PBE run on tetragonal HfPd2(110) slab (I4/mmm, #139), 9.7 Å thick film finished: electron work function = 4.30 eV
PBEsol run on tetragonal FeGa3(001) slab (P42/mnm, #136), 9.7 Å thick film finished: largest local magnetic moment (spin contribution) = 1.200 Bohr magnetons
PBE run on tetragonal GeSi7 (P-4m2, #115), point defect P_{Si} (site 4 of 4), -3% (001) epitaxial strain, dopant fraction 1/28 finished: unit-cell parameter a = 3.780 Å, c-axis lattice parameter = 11.17 Å, average nearest-neighbor distance at the 4-coordinate dopant site = 2.339 Å, relative change in volume per atom = -0.387 %
PBEsol run on orthorhombic Ti2CrN3(001) slab (Immm, #71), 4.4 Å thick film finished: net spin moment = 0.38 μB/atom
PBE run on trigonal Nb2C (P-3m1, #164), neutral point defect V_{C}, 27-atom supercell finished: average displacement of first-nearest-neighbor atoms away from the defect site = 0.061 Å, largest displacement of a host atom = 0.062 Å
AM05 run on hexagonal Cr2CO(11-20) slab (P-6m2, #187), 6.8 Å thick film (remark: doubtful) finished: density of states N(E) averaged over approximately EF ± 0.2 eV = 0.909 states/eV per atom
SCAN run on trigonal InGaAl2P4(11-20) slab (P3m1, #156), 9.8 Å thick film finished: conduction band minimum below the vacuum level = 3.89 eV
LDA run on tetragonal Sn3Si (P-4m2, #115) finished: average volume per atom = 29.2 Å^3/atom
PBE+D3(BJ) run on hexagonal NbSe2 (P63/mmc, #194), isolated sheet, number of layers: 1 finished: cleavage energy Ecl = 0.64 J/m²
PBE run on orthorhombic Ba2CaHf3O9 (Amm2, #38) finished: unit-cell parameter a = 4.163 Å, cell parameter along the b axis = 5.897 Å, c-axis lattice parameter = 17.75 Å, density ρ = 7.575 g/cc, mean NN distance = 2.202 Å, mean bond length at the Hf site for 6-fold coordination = 2.088 Å
LDA run on ZrPt, slab cut parallel to the (001) plane, around 8 Å in thickness finished: density of states N(E) averaged over approximately EF ± 0.2 eV = 0.811 states/eV per atom
PBE run on SiC (P63/mmc), (10-10) surface, 7.5 Å film finished: calculated E_gap = 0.00 eV; vs measured: bulk SiC (4H, P63mc): band gap 3.27 eV (indirect)